crystal	space group	case	functional	remark	average electron effective mass [m₀]
LaTlSeTe	R3m	-	LDA	-	1.15
WMo₂S₃Te₃	Cm	two-dimensional structure, 1 monolayer	r²SCAN+D3(BJ)	-	0.59
Sr₂SeBr₂	R3̄m	-	rVV10	-	0.64
Ga₂NbPO₈	P4̄	-	HSE06	-	0.90
orthorhombic SiP₂	Pnma	two-dimensional structure, 1 monolayer	HISS	doubtful	0.25
Cs₄RbCuSb₂	R3̄m	-	r²SCAN-L	-	0.23
AgCuAlGaSe₄	Pm	-	TASK	-	0.16
HfSi₆C₇	Imm2	-	r2SCAN	-	0.39
Ca₈BiSbTe₄Br₂	C222	-	r²SCAN+D4	-	0.35
Fr₂TeS₂	Cmc2₁	-	r2SCAN	-	0.59
Sr6SnGeO2	Imm2	-	HSE06	-	0.11
La₂H₄BrCl	P2/m	-	r²SCAN+D3(BJ)	doubtful: two programs disagree under rev-vdW-DF2	2.34